First-principles data

gas-phase reaction PMe3 + H2O → PMe2(OH) + CH4 by CCSD(T)//PBE0-D3(BJ) (remark: not checked against measurements; the barrier from the reactants' complex may be much higher) → activation enthalpy at 298 K (one step, from separated reactants) 303.0 kJ/mol
gas-phase reaction Al(CH3)3 + Si(NH2)4 → Al(NHSi(NH2)3)(CH3)2 + CH4, second reactant: a molecular model of an amino group; surface modeled: silicon nitride by ωB97M-V//ωB97X-D3(BJ) (remark: not checked against measurements) → activation enthalpy at 298 K (from separated reactants, singlet path) 13.2 kJ/mol
homogeneous gas reaction ZnCl2 + SiH3 → ZnCl + SiH3Cl (abstraction route) by ωB97M-V//ωB97X-D3(BJ) (remark: this method missed its lab check on activation energies) → activation enthalpy at 298 K (from separated reactants, doublet path) 5.5 kJ/mol
gas-phase reaction MoOCl4 + Si(CH3)(OSiH3)3 → MoO(CH3)Cl3 + SiCl(OSiH3)3, second reactant: a molecular model of a methyl; surface modeled: a low-k organosilicate by PW6B95-D3(BJ)//ωB97X-D3(BJ) (remark: not checked against measurements) → activation enthalpy at 298 K (from separated reactants, singlet path) 155.0 kJ/mol
gas-phase reaction Y(iPr)3 → YH(iPr)2 + propene by ωB97M(2)//PBE0-D3(BJ) (remark: not checked against measurements; the saddle lies below the separated products) → activation enthalpy at 298 K (one step) 59.2 kJ/mol
the gas-phase reaction MoCp(allyl)(CO)2 + H2 → MoCpH(CO)2 + propene by PBE0-D3(BJ) (remark: not checked against measurements; oxidative addition wasn't searched) → activation enthalpy at 298 K (one step, from separated reactants) 199.2 kJ/mol, activation entropy at 298 K and 1 bar (one step, from separated reactants) -106 J/(mol K)
homogeneous gas-phase protolytic reaction between AlH(CH3)2 and H2O2 producing Al(CH3)2(OOH) and H2 by CCSD(T)//ωB97X-D3(BJ) (remark: the same calculation in ωB97M-V missed its lab check on activation energies) → activation enthalpy at 298 K (from separated reactants, singlet path) -19.7 kJ/mol
gas-phase reaction Mo(O)HBr3 → MoOBr2 + HBr by CCSD(T)//ωB97M-V (remark: not checked against measurements; the products need a change of spin) → activation enthalpy at 298 K (one step) 85.4 kJ/mol
gas-phase reaction SiCl3OC(CH3)(CHC(CH3)(O)) → CH3C(O)CHCCH2 + SiCl3OH by ωB97M(2)//PBE0-D3(BJ) (remark: the same calculation in ωB97M-V missed its lab check on main-group barriers) → activation enthalpy at 298 K (one step) 310.9 kJ/mol
gas-phase reaction La(iPr)3 → LaH(iPr)2 + propene by r2SCAN-D4//PBE0-D3(BJ) (remark: not checked against measurements; the saddle lies below the separated products) → activation enthalpy at 298 K (one step) 64.7 kJ/mol
silyl-transfer reaction Zn(C2H5)2 + SiH2Cl2 → Zn(SiHCl2)(C2H5) + C2H6 in the gas phase by PW6B95-D3(BJ)//ωB97X-D3(BJ) (remark: not checked against measurements) → activation enthalpy at 298 K (from separated reactants, singlet path) 140.3 kJ/mol
gas-phase reaction La(OMe)3 + NH3 → La(NH2)(OMe)2 + MeOH by r2SCAN-D4//ωB97M-V (remark: not checked against measurements; the saddle lies below the separated products; the reactants first form a complex; the barrier from the reactants' complex may be much higher) → activation enthalpy at 298 K (one step, from separated reactants) -8.6 kJ/mol